Calculated properties

crystal	space group	system	theory	remark	result
La2AlSi (lanthanum aluminum silicide)	Pmc2_1	(0 1 0) facet, 12.1 Å film	r2SCAN+rVV10+SOC	-	work function 3.39 eV
Sn3PtS3Se5	P3m1	Bi substituting for Pt, 1 in 4	r2SCAN	doubtful: it includes the strain energy of another functional's geometry	energy of substitution 1.10 eV
TaWMoSi6 (tantalum tungsten molybdenum silicide)	I4mm	neutral Si vacancy (VSi) (next to 4 Mo, 5 Si and 1 W), 36-atom cell, from the pure elements	PBEsol	doubtful	formation enthalpy 3.24 eV
Ti-Pt-Ga compound TiPt2Ga	Pmmn	Ge substituting for Ga (GeGa), 1 in 8	r2SCAN+D3(BJ)+SOC	-	DOS within ~0.4 eV of E_F 0.522 states/eV per atom
Zr2C (zirconium carbide)	P-3m1	Ti substituting for Zr (TiZr), 25% Ti	HSE06	-	DOS within ~0.4 eV of E_F 0.522 states/eV per atom
Pt5S5Se3Te2	P3m1	neutral Te vacancy (site 2 of 2), 45-atom cell, from the pure elements	r2SCAN+D3(BJ)	-	formation enthalpy 1.53 eV
Cr2Pd2C (chromium palladium carbide)	R-3m	-	HSE06	doubtful: it includes the strain energy of another functional's geometry	formation enthalpy 0.37 eV/atom
TaSi3C4	P3m1	B substituting for C (BC) (site 3 of 4), 1 in 16	PET-OMAD-S (machine-learned potential)	-	energy of substitution 0.97 eV
Hf-Zr compound Hf2Zr7	P-62m	(10-10) facet, 22.4 Å film	SCAN+rVV10	-	DOS within ~0.2 eV of E_F 1.226 states/eV per atom
(1 1 0) L10 FeNi surface	P4/mmm	5.2 Å film	SevenNet-0 (machine-learned potential)	-	γ_surf 2.12 J m⁻²
AuInTe2 (gold indium telluride)	I-42m	(0 0 1) facet, 13.8 Å film	PBEsol	-	electron affinity (EA) 4.20 eV
NbWCN	Cm	neutral N vacancy (VN) (next to 1 Nb and 5 W), 24-atom cell	PBEsol	-	DOS within ~0.4 eV of E_F 0.339 states/eV per atom
MgZnAg4Si2S8	Amm2	-	PBEsol	-	bulk modulus K 70 GPa
CoPtSi (cobalt platinum silicide)	F-43m	-	PBEsol	-	volume 13.5 Å^3/atom
(1 1 0) ordered InP0.5Sb0.5 surface	I-42d	6.6 Å film	HSE06	-	γ_surf 0.56 J m⁻²
RbKAuSb (rubidium potassium gold antimonide)	P2_1/m	neutral Au-on-K antisite defect (AuK), 32-atom cell, from the pure elements	MS-PBEl	doubtful: it includes the strain energy of another functional's geometry	formation enthalpy 0.59 eV